Calculated properties

## ordered TiSn₀.₅Ge₀.₅O₄ in Immm
DFT-HSE06 results
remark: doubtful: it includes the strain energy of another functional's geometry
enthalpy of mixing ΔH_mix from the Cmmm end members TiSnO₄ and TiGeO₄: 8.366 meV atom⁻¹